First-principles data

crystal; symmetry; system; method; work function [eV]
Ti4Mo; P21/m; (001) surface, 8.0 Å film; r²SCAN+SOC; 3.28
CuInSn2; P4/mmm; (110) surface, 6.8 Å film; HSE06; 4.25
(001) SrNi4P2 surface; P4_2/mnm; 7.0 Å thick layer; r²SCAN+rVV10; 3.58
(110) Hf2Pd3Ag surface; P4mm; 4.8 Å thick layer; r2SCAN; 4.11
(110) Sc4AgZn5 surface; P4/mmm; 6.9 Å thick layer; PBEsol; 3.95
(010) TaV5C6 surface; C2/m; 8.9 Å thick layer; MS1; 4.29
(10-10) hexagonal Laves phase YRu2 surface; -; 13.5 Å thick layer; r2SCAN; 3.00
(10-10) La2PdAl6 surface; P-3m1; 5.2 Å thick layer; r²SCAN+SOC; 2.60
SrY4In5; P4/mmm; (110) surface, 8.0 Å film; WC; 3.24
VRu3; P63/mmc; (10-10) surface, 9.3 Å film; r2SCAN; 4.64
Ir2CuAl4; R-3m; (0001) surface, 13.3 Å film; PBEsol; 3.98
(10-10) BaRh2Sn surface; P6_3/mmc; 7.9 Å thick layer; r²SCAN+SOC; 3.06